BaNi2B2 (Cmcm, #63)
functional: PBEsol
density ρ: 5.83 g cm⁻³
formation energy with respect to competing phases: -7 meV per atom
N(E_F): 0.50 per eV per atom

Cs2MgSe2 (Ibam, #72)
functional: r2SCAN+rVV10
density ρ: 4.07 g cm⁻³
formation energy with respect to competing phases: -33 meV per atom
cohesive energy: 3.25 eV/atom

BaCu11 (I4_1/amd, #141)
functional: r2SCAN
density ρ: 8.16 g cm⁻³
formation energy with respect to competing phases: 52 meV per atom
cohesive energy: 3.70 eV/atom
N(E_F): 0.38 per eV per atom

Zr12Co15Al32 (R3m)
functional: r2SCAN
density ρ: 5.40 g cm⁻³
formation energy with respect to competing phases: 28 meV per atom
cohesive energy: 4.85 eV/atom
N(E_F): 0.51 per eV per atom

Zr2C (dizirconium carbide) (R-3m, #166)
functional: r2SCAN+rVV10
density ρ: 6.26 g cm⁻³
formation energy with respect to competing phases: 24 meV per atom
cohesive energy: 7.29 eV/atom
N(E_F): 0.53 per eV per atom

Zr5Bi3 (P6_3/mcm, #193)
functional: r2SCAN+rVV10
density ρ: 9.50 g cm⁻³
formation energy with respect to competing phases: 38 meV per atom
cohesive energy: 5.13 eV/atom
N(E_F): 0.64 per eV per atom

Pt2Nb4N3 (P6_3/mmc, #194), non-spin-polarized
functional: r2SCAN
density ρ: 11.72 g cm⁻³

BaAg7FeV7F48 (Cm, #8)
functional: r2SCAN
density ρ: 4.05 g cm⁻³
formation energy with respect to competing phases: 20 meV per atom
cohesive energy: 4.19 eV/atom